{"formula": "tetragonal Mn2ZrB2", "sg": "I4/mmm, No. 139", "case": "(100) face, slab thickness = 10.1 Å", "xc": "GGA-PBEsol", "work function [eV]": 4.41}
{"formula": "Mo2WPt6Cu3", "sg": "Cmmm", "xc": "r²SCAN", "calculated band gap [eV]": 0.00}
{"formula": "monoclinic ordered Cd0.25Zn0.75S0.25Te0.75", "sg": "Pm, No. 6", "xc": "r²SCAN", "lattice constant a [Å]": 7.002, "lattice constant b [Å]": 4.284, "lattice constant c [Å]": 7.385}
{"formula": "Zr5In", "sg": "P-62m", "xc": "rev-vdW-DF2", "density of states within about 0.4 eV of the Fermi level [states/eV per atom]": 1.048}